Crystal; Symmetry; Functional; Result
tetragonal TbNaO2; I41/amd, #141; r2SCAN meta-GGA; "conduction-band effective mass parallel to the ab plane 0.46 m_0; c-axis electron effective mass 0.33 m_0"
orthorhombic SnAu2BaS4; C2221, #20; r2SCAN+rVV10; electron effective mass 0.40 m_0
Na2VF6; C2/m; r2SCAN+U; "energy above the hull (EAH) 19 meV/atom; crystal density 3.10 g/cm3"
rhombohedral TlNaCl2; R-3m, #166; r2SCAN+rVV10; "mean Bader charge on sodium atoms 0.88 e; mean Bader charge on thallium atoms 0.71 e; mean Bader charge on chlorine atoms -0.80 e"
orthorhombic BiRa2RbO5; Immm, #71; r2SCAN meta-GGA; "m*_DOS (electrons) 0.58 m_0; Nc at 300 K 1.1e+19 cm⁻³; energy separation to the next conduction band 2.37 eV; mh* 3.2 m_0; hole DOS effective mass 5.5 m_0; Nv at 300 K 3.3e+20 cm⁻³"
orthorhombic Sc3YS4; Cmmm, #65; r2SCAN meta-GGA; "C11 176 GPa; C12 31.9 GPa; C13 104 GPa; C22 250 GPa; C23 32.0 GPa; C33 175 GPa"
monoclinic C12H8O4; C2/c, #15; r2SCAN+rVV10 shifted to the HSE06 gap; "absorption threshold for vertical transitions at α = 1 μm⁻¹ 3.11 eV; computed absorption onset relative to the band gap 0.13 eV; absorption threshold for vertical transitions at α = 10 μm⁻¹ 3.61 eV; linear absorption coefficient (direct transitions, 589 nm) 0.00 per μm; ideal solar cell efficiency η (thickness L = 0.5 μm, direct absorption) 3.2 %"
monoclinic PuPb2KBr8; P2/m, #10; r2SCAN+U; "Bader volume averaged over K sites 21.8 Å³; Bader volume averaged over Pb sites 26.4 Å³; Bader volume averaged over Pu sites 21.8 Å³; Bader volume averaged over Br sites 42.9 Å³"
NaBrO2·3H2O; P-1; r2SCAN+rVV10; "mean Bader charge on sodium atoms 0.89 e; mean Bader charge on hydrogen atoms 0.62 e; mean Bader charge on bromine atoms 1.12 e; mean Bader charge on oxygen atoms -1.15 e"
Fe3Sn4; C2/m; r2SCAN meta-GGA; D(EF) with spin-orbit interaction 0.48 per eV per atom
rhombohedral HgSrI2; R-3m, #166; r2SCAN+rVV10; "m*_DOS (electrons) 4.4 m_0; Nc at 300 K 2.3e+20 cm⁻³; energy separation to the next conduction band 0.21 eV; mh* 0.70 m_0; hole DOS effective mass 0.88 m_0; Nv at 300 K 2.1e+19 cm⁻³"
pyrochlore Rh2Y2O7; -; r2SCAN meta-GGA; "ħω_p (intraband, unscreened) 1.51 eV; lowest volume plasmon energy Ep 12.67 eV; solar absorptivity of the opaque material 76 %; daylight transmission at 10 nm thickness 85 %; average interband ε₂ between 800 and 2500 nm 5.0"